Within PET-OMat-S (machine-learned potential), ZrMnGe (I4/mmm) is found to have a lowest optical phonon at the zone centre (negative if imaginary) of 120.0 cm⁻¹.